A substitutional Cd impurity at the Al site (Cd_Al) (next to 5 Al, 4 Co and 1 Sc) in ScCo₄Al₈ [#71] (site fraction 1/16) was studied in r²SCAN+SOC (remark: doubtful: it includes the strain energy of another functional's geometry), where its substitution energy equals 1.34 eV.

A substitutional Ga impurity at the In site (Ga_In) in Nb₃In [#123] (site fraction 1/8) was studied in SevenNet-0 (machine-learned potential), where its substitution energy equals -0.52 eV.

A substitutional Ag impurity at the Ir site (Ag_Ir) in SrIr₂Ge₂ [#139] (site fraction 1/10) was studied in r²SCAN+SOC (remark: doubtful: it includes the strain energy of another functional's geometry), where its substitution energy equals 1.75 eV.

O substituting for B in CrB-type NbB [Cmcm] (1 in 14) was studied in DFT (PBEsol), where its substitution energy equals -0.04 eV.

A substitutional Ta impurity at the Zr site (Ta_Zr) (site 3 of 3) in Zr₅Ru₆Al [#12] (site fraction 1/10) was studied in r²SCAN+SOC (remark: doubtful: it includes the strain energy of another functional's geometry), where its substitution energy equals 0.32 eV.

A substitutional Sb impurity at the S site (Sb_S) (next to 1 Nb and 2 Ta) in TaNb₂WS₈ [#25] (site fraction 1/16) was studied in r²SCAN+SOC (remark: doubtful: it includes the strain energy of another functional's geometry), where its substitution energy equals 2.52 eV.

Tl substituting for Pb in a sheet of PbZnSeTe (1 in 9) was studied in r2SCAN meta-GGA, where its substitution energy equals 0.79 eV.

Within optB88-vdW, a substitutional Zr impurity at the Ca site (Zr_Ca) in CaLa₅ [#123] (site fraction 1/4) (remark: doubtful: it includes the strain energy of another functional's geometry) is found to have a substitution energy of 0.79 eV.

A substitutional Ca impurity at the La site (Ca_La) in fergusonite lanthanum niobate (site fraction 1/4) was studied in HSE06 hybrid DFT (remark: doubtful: it includes the strain energy of another functional's geometry), where its substitution energy equals 5.05 eV.

A substitutional P impurity at the Se site (P_Se) (site 1 of 5) in Pt₄SSe₅Te₂ [#156] (site fraction 1/15) was studied in r²SCAN+SOC (remark: doubtful: it includes the strain energy of another functional's geometry), where its substitution energy equals 0.28 eV.

A substitutional Nb impurity at the Ti site (Nb_Ti) in TiPtNiZn [#119] (site fraction 1/8) was studied in r²SCAN+SOC (remark: doubtful: it includes the strain energy of another functional's geometry), where its substitution energy equals 1.19 eV.

A substitutional Ru impurity at the Rh site (Ru_Rh) in RhPd₂ [#139] (site fraction 1/9) was studied in SevenNet-0 (machine-learned potential), where its substitution energy equals 0.21 eV.